{"compound": "GaAs", "system": "Ag atom occupying a Ga lattice site, net spin 2 μB at charge 0 and 1 μB at charge -1", "method": "HISS", "remark": "from an extrapolated curve; such barriers missed their lab check, and real ones can be far lower", "height of the crossing point above the initial-state minimum in the configuration coordinate diagram, electron capture at q = 0 [eV]": 2.37, "hole capture barrier Eb (classical, CCD, initial charge state q = -1) [eV]": 0.17}
{"compound": "GaN", "system": "N-site vacancy adjacent to an In atom occupying a Ga lattice site, charge +3", "method": "DFT (r2SCAN)", "mean QTAIM charge q(Ga) of 2 atoms 4.0 Å from the centre of the defect [e]": 1.61, "mean QTAIM charge q(N) of 2 atoms 4.1 Å from the centre of the defect [e]": -1.58}
{"compound": "Cl transfer from adsorbed CH3Cl to the Mo/Si-terminated tetragonal MoSi2(110) surface to give CH3* and Cl*", "method": "r²SCAN+rVV10//rev-vdW-DF2", "remark": "the same calculation in rev-vdW-DF2 missed its lab check", "activation energy (Ea) relative to the adsorbed reactant state [eV]": 0.68, "ETS − E(gas-phase reactant) [eV]": -0.10}
{"compound": "MoOCl4(ads) → MoOCl3(ads) + Cl(ads) on Mo(110) at a Cl precoverage of 8.0 nm⁻²", "system": "1.12 nm² cell", "method": "harmonic transition-state theory on optB88-vdW//rev-vdW-DF2", "remark": "the same calculation in rev-vdW-DF2 missed its lab check on clean surfaces' barriers; the layer rearranges into a higher form than its reference, and a lower one may exist; only an estimate, as no saddle converged", "log10 of the reverse rate constant in s⁻¹ at 300 °C, per site at unit coverages": 11.9}
{"compound": "bare Al(111)", "system": "C atom (in C6H5CoO; bonded to H, 2 C and Co; one of 5 alike) of the adsorbed product of the step CoCp(CO)2 → Co(C5H5)(CO)* + CO*, coverage 0.91 per nm²", "method": "r²SCAN ΔSCF on r²SCAN+rVV10 geometries", "remark": "its lab check passed, but had no case like this; the product may have lower forms; a charge-transfer final state, so the main line may lie higher", "C 1s binding energy (referenced to the Fermi level, calibrated to one measured line) [eV]": 284.97}
{"compound": "HCO_ads → CO_ads + H_ads on silicon-terminated Mo5Si3(110)", "method": "RPBE//rev-vdW-DF2", "activation energy (Ea) relative to the adsorbed reactant state [eV]": 0.62}
{"compound": "the reaction OCFO* → CO2* + F* on Ir(100)", "method": "rev-vdW-DF2", "remark": "not checked against measurements", "energy of reaction with all species adsorbed separately [eV]": 0.17}
{"compound": "HCOOH* → CHOH* + O* on acac-precovered Ru(0001) (2.5 acac/nm²)", "system": "1.59 nm² cell, acac: acetylacetonate", "method": "harmonic transition-state theory on RPBE//rev-vdW-DF2", "remark": "any barrier to entering the layer is left out", "log10 of the probability of reaction per impinging gas molecule at 300 °C, provided the layer does not block it": -14.1}
{"compound": "pristine β-Si3N4(0001)", "system": "surface N atom (bonded to 2 Si, and to 2 B of the adsorbate; 0.1 Å below the adsorbate-free surface's top heavy atom) beside reacted B2H6 (split into B2H5 (on N and Si) and H (on Si)), coverage 0.67 per nm²", "method": "PBEsol ΔSCF on r²SCAN+rVV10 geometries", "remark": "its lab check passed, but had no case like this; the surface is metastable, as it has a lower form; other products may be lower", "BE(N 1s) relative to E_vac of the surface prior to adsorption (single-line experimental calibration) [eV]": 404.93, "ΔEB(N 1s) relative to the substrate line [eV]": 2.11}
{"compound": "the reaction CH2CHCCH* → CHCHCCH* + H* on Rh(100)", "method": "harmonic transition-state theory on rev-vdW-DF2", "remark": "this method missed its lab check on barriers", "log10 kf(200 °C) in s⁻¹": 10.2, "log10 kf(300 °C) in s⁻¹": 10.7, "log10 kf(400 °C) in s⁻¹": 11.1, "log10 of the reverse rate constant in s⁻¹ at 300 °C, per site at unit coverages": 8.7, "log10 of the reactive sticking coefficient at 300 °C": 0.0}
{"compound": "clean wurtzite ZnO(10-10) surface", "system": "ligand transfer O* + SOF2 → O-SOF* + F*, which hands F to a top Zn atom (originally bonded to 3 O), 1.34 nm² cell", "method": "r²SCAN+rVV10", "Bader charge of the reacting Zn atom at the transition state [e]": 1.34, "Bader charge of the reacting O atom at the transition state [e]": -1.15, "Bader charge of the reacting S atom at the transition state [e]": 2.29, "Bader charge of the reacting F atom at the transition state [e]": -0.62}
{"compound": "an O vacancy with added NH near the interface of amorphous HfO2 on amorphous InGa3Zn2O8", "system": "0.7 Å into the amorphous InGa3Zn2O8 from interface 1", "method": "TASK", "remark": "one site in one model; shallow levels aren't counted; the passivant doesn't stay bonded at the defect; the defect moves or rebonds away from this site; includes a wider rearrangement of the stack; a more oxidized form may be more stable", "q(EF = E_VBM), a-InGa3Zn2O8 [e]": 6}
{"compound": "a bilayer of GaSe-type Ga2SSe (Se-Ga-Ga-S from the bottom) on SnS2 in AbC AbbA stacking", "system": "sites lettered from the bottom, anions in capitals, strained to a common lattice", "method": "rev-vdW-DF2 with spin-orbit coupling", "remark": "not checked against measurements", "VBM relative to the vacuum level above (at 0.25 of the way from Γ to K) [eV]": -6.219, "layer 1 character of the valence-band maximum (bottom layer = 1) [%]": 9, "layer 2 character of the valence-band maximum (bottom layer = 1) [%]": 91, "energy of the conduction band bottom at M with the top-side vacuum level set to zero [eV]": -5.604, "projected weight of the lowest-energy conduction band state on layer 1 from the bottom [%]": 96, "projected weight of the lowest-energy conduction band state on layer 2 from the bottom [%]": 4}
{"compound": "amorphous Ga-Zn oxide (Ga:Zn = 1:2)", "system": "O atom (bonded to 3 Ga; 2.93 Å from the defect) at an O vacancy holding one H (charge -1; as H on metal; the missing O was bonded to 1 Ga and 3 Zn; nearest metals Ga at 1.7 Å, Zn at 1.9 Å, Zn at 2.1 Å, Zn at 2.3 Å and Ga at 3.5 Å)", "method": "HSE06 on r²SCAN geometries", "remark": "such values missed their lab check; a learned potential made the glass; metals trap two of the electrons, and in HSE06 such forms are almost never as stable as charge +1", "¹⁷O quadrupolar coupling constant C_Q [MHz]": 5.95}
{"compound": "ZnO:Mo (P6_3mc, N_Mo = 5.9×10²⁰ cm⁻³, substitutional on 1.39% of the Zn sublattice)", "system": "periodic array of neutral dopants, at the undoped r2SCAN lattice, site symmetry 3m, no spin-orbit coupling", "method": "TASK on r²SCAN geometries", "remark": "not checked against measurements", "ΔE_VBM (doped − undoped, lowest sublevel, maj. spin) [eV]": -0.301, "spectral weight of the lowest component of the split valence band maximum in the majority-spin channel [%]": 14, "majority-spin VB edge shift (doped − undoped), second-lowest split level [eV]": 0.042, "VBM spectral weight in the second lowest of its split levels (majority spin) [%]": 76}
{"compound": "anatase TiO2", "space_group": "#141", "system": "Cr atom occupying a Ti lattice site, charge +2, spin 1, about Cs symmetry, nucleus: O with 1 Cr at 1.78 Å and 2 Ti at 2.02 Å, 1.78 Å from the atom with the most spin", "method": "r²SCAN on HSE06 geometries", "remark": "a lower, rearranged state exists; the ground state is unsure", "quadrupolar coupling constant χ of oxygen-17 [MHz]": -1.94, "local spin population from Voronoi analysis [electrons]": -0.023}